| Crystal | Space group | System | Functional | Remark | Result | measured |
|---|---|---|---|---|---|---|
| Ru4PtNi | P3m1 | - | PET-OMat-S (machine-learned potential) | - | bulk modulus 267 GPa | - |
| Au3NbTe4 | Imm2 | - | vdW-DF2 | doubtful: it includes the strain energy of another functional's geometry | formation energy 0.1 eV/atom | - |
| C4H12Br4FeP | F-43m | ε_biax = +1% in the (001) plane | r2SCAN+D3(BJ) | - | lowest optical phonon at the zone centre (negative if imaginary) 35.98 cm⁻¹ | - |
| CoCu4 | P42/m | on the lattice of PdCu4 | PBEsol | - | theoretical band gap 0.0 eV | - |
| NiIrSn8 | C222 | - | r2SCAN | - | formation energy -0.1 eV/atom | - |
| Lu3PtAu2 | P4/mmm | - | r2SCAN | - | volume 21 Å³/atom | - |
| MgCuS2 | P3m1 | - | SCAN+rVV10 | - | volume 20 Å³/atom | - |
| Ca3MgW4O16 | C2 | - | PBEsol | doubtful | electron effective mass 3.27 m_e | - |
| Ba4RhP | C2/m | ε_biax = +1.6% in the (001) plane | r2SCAN | - | lattice constant a 16.33 Å; lattice constant b 4.656 Å; lattice constant c 7.920 Å; density 3.836 g/cm³; mean distance to the nearest neighbour 3.080 Å; shortest distance from P to its first shell of neighbours 3.135 Å | - |
| Ga4GeSb2Te | Cm | - | r2SCAN | - | density 5.379 g/cm³; mean distance to the nearest neighbour 2.546 Å; lattice constant a 12.11 Å; lattice constant b 8.574 Å; lattice constant c 14.23 Å; β of the conventional cell 115.1 ° | - |
| Ti3Co2Cu | P4/mmm | - | HSE06 | without LO-TO splitting | highest zone-center phonon 259 cm-1 | - |
| trinickel aluminide (Ni3Al) | I4/mmm | - | PBEsol | - | elastic Debye temperature 475.0 K | Ni3Al (Pm-3m): Debye temperature 462 K (from elastic constants, from measured elastic moduli) |
| CoSb2-type iridium pernitride | - | - | HSE06 | - | electron effective mass 1.43 m_e | - |
| K2AuCuSe2 | C2/m | - | HSE06 | - | shortest distance from K to its first shell of neighbours 3.322 Å; longest distance from K to its first shell of neighbours 3.651 Å | - |
| Ca2BiNbO6 | C2/m | - | MACE-MPA-0 (machine-learned potential) | - | lowest optical phonon at the zone centre (negative if imaginary) -111.2 cm⁻¹ | - |
| YLuFe2CGe2 | Cm | - | r2SCAN | - | formation energy -0.5 eV/atom | - |